Simulation summary

amorphous SiO$_2$ surface model (OH coverage = 4.1 nm⁻²), band of the umbrella of CH3 bonded to O (2 modes per cell) at the reacting site after the step O-H* + SiPh(OMe)3 → O-SiPh(OMe)2* + MeOH, 1.5 nm² per periodic cell | r2SCAN+rVV10 (remark: not checked against measurements; one small patch, and a learned potential made the glass; the product may have lower forms) | out-of-plane IR intensity per cell: 0.5 km/mol
InGaZnO$_4$ in the amorphous state, Ga atom (with a share of the trapped electrons; neighbours O at 1.86, 1.87 and 1.99 Å; nearest metal Zn at 2.34 Å; 3.66 Å from the defect) at interstitial H (charge -1; as a hydroxyl; nearest metals Zn at 2.4 Å, Zn at 2.5 Å, Zn at 2.6 Å, In at 2.6 Å and Ga at 2.8 Å) | r2SCAN ΔSCF (remark: not checked against measurements; a learned potential made the glass; it may ionize in a larger cell; metals trap two of the electrons, and in HSE06 such forms are almost never as stable as charge +1; without the cell's charged background, about 0.2 eV higher per unit of positive charge) | Ga 2p XPS binding energy shift vs. the mean over Ga atoms in the defect-free film: -0.73 eV